ωB97M-V//ωB97X-D3(BJ) predicts that gaseous Os(OH) (name: hydroxoosmium) has a proportion of Os 6s character in the vertically ionised molecular orbital of 69 %, a proportion of Os 5d character in the vertically ionised molecular orbital of 29 % and an rms radius of the orbital vacated by ionization without geometry relaxation of 1.6 Å.